DFT results

Zr₆N₂O [Pnnm], neutral vacant nitrogen site (Va_N), relative to the pure elements, supercell of 36 atoms by PBEsol -> energy of formation 3.9 eV
Zr₆RhSb₂ [P31m], neutral vacant zirconium site (Va_Zr) (13-fold site), relative to the pure elements, supercell of 27 atoms by r2SCAN -> energy of formation 2.9 eV
Y₄Ag₂InGa [R-3m], neutral gallium-on-yttrium antisite (Ga_Y) (14-fold site), relative to the pure elements, supercell of 32 atoms by PBEsol -> energy of formation 0.8 eV
AgCu₂Al [P4mm], neutral vacant aluminum site (Va_Al), relative to the pure elements, supercell of 32 atoms by r2SCAN+SOC (remark: doubtful: it includes the strain energy of another functional's geometry) -> energy of formation 1.2 eV
TiNb₁₅ [Pm-3m], neutral vacant niobium site (Va_Nb) (site 3 of 4), 32-site supercell, μ_Ti at the Ti-rich limit by OFR2 (remark: doubtful: it includes the strain energy of another functional's geometry) -> energy of formation 2.7 eV
HfTiMo₂N₂ [Pm], neutral titanium-on-hafnium antisite (Ti_Hf), relative to the pure elements, supercell of 24 atoms by TM (remark: doubtful: it includes the strain energy of another functional's geometry) -> energy of formation -0.1 eV
K₂NaSbCl₆ [R3], neutral vacant potassium site (Va_K) (site 1 of 2), relative to the pure elements, supercell of 30 atoms by r2SCAN -> energy of formation 4.4 eV
Sr₂Zn₃InAl₄ [P-4m2], neutral vacant aluminum site (Va_Al) (site 1 of 3), relative to the pure elements, supercell of 30 atoms by MACE-MPA-0 (machine-learned potential) -> energy of formation 1.2 eV
Hf₅Ta₂C₇ [P-1], neutral hafnium-on-tantalum antisite (Hf_Ta), relative to the pure elements, supercell of 28 atoms by r2SCAN -> energy of formation -0.7 eV
Cd₃HgZn₄S₈ [Pm], neutral vacant cadmium site (Va_Cd) (site 1 of 3), relative to the pure elements, supercell of 32 atoms by r2SCAN -> energy of formation 4.1 eV
Hf₃ZrMn₂ [P4/mmm], neutral vacant hafnium site (Va_Hf) (4-fold site), relative to the pure elements, supercell of 24 atoms by MACE-MPA-0 (machine-learned potential) -> energy of formation 3.0 eV
Cu2SiTe4 [I-42m], neutral Si vacancy, 35-atom cell, from the pure elements by vdW-DF3-opt1 (remark: doubtful: it includes the strain energy of another functional's geometry) -> energy of formation 1.4 eV
dilanthanum trisulfide [C2/m], neutral sulfur self-interstitial (Sᵢ), 30-site supercell, μ_La at the La-rich limit by LDA (remark: doubtful: it includes the strain energy of another functional's geometry) -> energy of formation 3.4 eV
CuGePSe [R3m], neutral phosphorus-on-selenium antisite (P_Se), relative to the pure elements, supercell of 28 atoms by r2SCAN -> energy of formation 0.7 eV
Cs3MnCl5 [I4/mcm], neutral Cs vacancy (10-fold site), 36-atom cell, from the pure elements by PBEsol -> energy of formation 4.1 eV
Rb₂ReFCl₅ [I4mm], neutral vacant fluorine site (Va_F), relative to the pure elements, supercell of 36 atoms by HSE06 (remark: doubtful: it includes the strain energy of another functional's geometry) -> energy of formation 4.4 eV
Ca2Pd3Sn2 [R3m], neutral Sn vacancy (11-fold site), 28-atom cell, from the pure elements by SevenNet-l3i5 (machine-learned potential) -> energy of formation 1.0 eV
Mg₃Cd₂Zn₃S₈ [Pm], neutral vacant magnesium site (Va_Mg) (site 1 of 3), relative to the pure elements, supercell of 32 atoms by r2SCAN -> energy of formation 6.2 eV
CaAl₂Se₄ [Cccm], neutral aluminum self-interstitial (Alᵢ), relative to the pure elements, supercell of 28 atoms by HSE06 (remark: doubtful: it includes the strain energy of another functional's geometry) -> energy of formation 2.8 eV
W₃GeSi₅ [Fmm2], neutral vacant tungsten site (Va_W) (next to 1 Ge and 9 Si), relative to the pure elements, supercell of 27 atoms by PET-OMat-S (machine-learned potential) -> energy of formation 3.3 eV
TiAl₇ [C2/m], neutral vacant aluminum site (Va_Al) (site 2 of 4), 32-site supercell, μ_Al at the Al-rich limit by HSE06 (remark: doubtful: it includes the strain energy of another functional's geometry) -> energy of formation 0.7 eV
AuCu₄Si [C2/m], neutral copper-on-gold antisite (Cu_Au), relative to the pure elements, supercell of 24 atoms by HSE06 (remark: doubtful: it includes the strain energy of another functional's geometry) -> energy of formation 0.2 eV
Pd₂SbTe₃ [P-3], neutral tellurium-on-palladium antisite (Te_Pd) (next to 2 Sb and 4 Te), relative to the pure elements, supercell of 36 atoms by PBEsol -> energy of formation 1.6 eV
In₃Al₄As₅Sb₂ [Cm], neutral aluminum-on-antimony antisite (Al_Sb) (next to 3 Al and 1 In), relative to the pure elements, supercell of 42 atoms by r2SCAN+SOC (remark: doubtful: it includes the strain energy of another functional's geometry) -> energy of formation 2.5 eV
hexagonal perovskite Ba₃CaRu₂O₉, neutral calcium-on-barium antisite (Ca_Ba) (site 1 of 2), relative to the pure elements, supercell of 30 atoms by PBEsol (remark: not the ground state) -> energy of formation 0.7 eV
CaZn₄Si₃ [P4/mmm], neutral vacant calcium site (Va_Ca), relative to the pure elements, supercell of 32 atoms by PBEsol -> energy of formation 2.6 eV
FeCoPt2 [I4/mmm], neutral Co-on-Fe antisite, 32-atom cell, from the pure elements by PET-OMat-S (machine-learned potential) -> energy of formation 0.4 eV
Pt2SSe3 [P3m1], neutral H interstitial, 24-atom cell, from the pure elements by rev-vdW-DF2 -> energy of formation 0.7 eV
HgZn₃S₃Te [Cm], neutral vacant sulfur site (Va_S) (site 3 of 3), relative to the pure elements, supercell of 32 atoms by PBEsol -> energy of formation 3.2 eV
TaPd₅Al [P4/mmm], neutral helium interstitial (Heᵢ), relative to the pure elements, supercell of 28 atoms by PET-OMat-S (machine-learned potential) -> energy of formation 1.2 eV
LaY₂ScIn₄ [R-3m], neutral vacant scandium site (Va_Sc), relative to the pure elements, supercell of 32 atoms by OFR2 (remark: doubtful: it includes the strain energy of another functional's geometry) -> energy of formation 1.2 eV
SnSiGe₂ [P3m1], neutral vacant germanium site (Va_Ge) (next to 1 Si and 3 Sn), relative to the pure elements, supercell of 32 atoms by PBEsol (remark: doubtful) -> energy of formation 1.3 eV